formula & symmetry & system & method & remark & result \\
\hline
ThGe$_{2}$ (thorium digermanide) & Cmmm, orthorhombic & - & r2SCAN & - & heat of formation -0.7 eV/atom \\
La3Cu4Ge4 & Immm & - & r²SCAN+rVV10 & - & magnetization M 0.0 μB per atom \\
HfOS (hafnium oxysulfide) & P2$_{1}$3, cubic & - & HSE06 & - & theoretical minimum direct band gap 4.78 eV \\
Hf$_{3}$Nb$_{3}$N & Fd$\bar{3}$m, cubic & - & r2SCAN & - & V/N 17 Å³ per atom \\
Fe$_{7}$GaAl$_{4}$ & P4/mmm, tetragonal & - & r2SCAN & - & magnetization M 0.6 μB per atom \\
BiMn7O12 & Im-3 & - & r2SCAN & - & K$_{0}$ 204 GPa \\
Ti$_{6}$ON$_{2}$ & P$\bar{3}$1m, trigonal & - & r2SCAN & - & V/N 12 Å³ per atom \\
BaMg$_{2}$Ga$_{2}$N$_{4}$ & Cm, monoclinic & - & r²SCAN+rVV10 & - & ρ 5.31 g/cm^3; decomposition energy ΔE$_{d}$ (compound minus competing phases) -25 meV/atom; E$_{coh}$ 4.31 eV/atom \\
Ra2As2O7 & P-1 & - & r2SCAN & - & magnetization M 0.0 μB per atom \\
CaVSiO5 & C2/c & - & r²SCAN+U & - & ρ 3.68 g/cm^3; decomposition energy ΔE$_{d}$ (compound minus competing phases) -4 meV/atom \\
Sr$_{2}$H$_{2}$Te(01$\bar{1}$1) slab & P$\bar{3}$m1, trigonal & - & r2SCAN & - & surface energy 0.3 J/m2 \\
Y$_{16}$VRh$_{15}$(111) slab & Fm$\bar{3}$m, cubic & - & r2SCAN & - & surface energy 1.5 J/m2 \\
Ti6GaGe & P-6m2 & (0001) surface & the study of adsorption in HSE06+D4 (starting from r²SCAN's structures) & on one of two sides that nearly tie & E$_{ads}$(H) from HSE06+D4 -1.60 eV \\
Al$_{2}$GeS & I$\bar{4}$2d, tetragonal & - & the study of doping limits (r²SCAN, against HSE06's band edges) & - & n-type doping limit below the conduction band minimum 0.075 eV; p-type Fermi-level pinning energy above the valence-band maximum 0.33 eV \\
LiSr2Zn & Amm2 & - & r2SCAN & - & heat of formation -0.1 eV/atom \\
ScTi$_{2}$N$_{3}$ & Immm, orthorhombic & - & r2SCAN & - & Wulff shape elongation 1; equilibrium crystal shape (ECS) flatness 1; Wulff area ratio A$_{hkl}$/A$_{total}$ for the dominant form 67 %; area-weighted mean surface energy from the Wulff construction 1.446 J/m2; energy of formation for a particle 5 nanometres in size -1.872 eV/atom; ECS sphericity 0.81 \\